Simulation summary

We ran B3LYP-D4/C-PCM on the first transition state in the aqueous cleavage of the Si-Cl bond of SiCl(OH)2-Cl by F⁻ (3 further explicit waters, etchant at 1 mol/L, associative path; at this point: Si-F forms) and found that its d(Si–Cl) for the bond to the leaving group is 2.084 Å, its magnitude of the imaginary vibrational frequency is 194 cm⁻¹, its length of the partially formed Si-F bond is 2.362 Å and its entering group–reaction centre–leaving group angle is 83 °.

We ran B3LYP-D4/C-PCM on the transition state in the aqueous cleavage of the Si-Cl bond of Si(OH)3-Cl by HF (3 further explicit waters, etchant at 1 mol/L, direct path with no adduct; at this point: Si-F forms, Si-Cl breaks and 2 H transfers) and found that its d(Si–Cl) for the bond to the leaving group is 2.151 Å, its magnitude of the imaginary vibrational frequency is 270 cm⁻¹, its length of the partially formed Si-F bond is 2.237 Å and its entering group–reaction centre–leaving group angle is 176 °.

When the gas-phase formation of SiH2ClSiCl3 and SiCl4 from SiH2Cl2 and Si2Cl6 by silylation is calculated with ωB97X-D3(BJ), the first reactant's reacting Si–Cl bond length is 2.04 Å, the Mayer bond order of the reacting Si-Cl bond in the first reactant is 1.18, the atomic charge of Si in the first reactant from Hirshfeld population analysis is 0.35 e, the Si-Si bond length (reacting bond, second reactant) is 2.31 Å, the MBO of the reacting Si–Si bond in reactant 2 is 0.90 and the net atomic charge of the reacting Si in reactant 2 by Hirshfeld partitioning is 0.24 e.

When the transition state of the gas-phase reaction SiCl(CH3)3 + Si(NH2)(OSiH3)3 → Si(CH3)3(NH2) + SiCl(OSiH3)3 (singlet path, step 2 of 2; second reactant: a molecular model of an amino group on oxide; surface modeled: silicon oxynitride) is calculated with ωB97X-D3(BJ), the r_Si–Cl (bond cleaved in the reaction) is 3.73 Å, the Mayer bond index of the Si-Cl bond that the reaction cleaves is 0.03, the r_Si–N (bond cleaved in the reaction) is 1.84 Å, the Mayer bond index of the Si-N bond that the reaction cleaves is 0.85, the d(Si–N) for the bond formed by the reaction is 1.85 Å and the bond order (Mayer) of the Si–N bond formed on going from reactants to products is 0.84.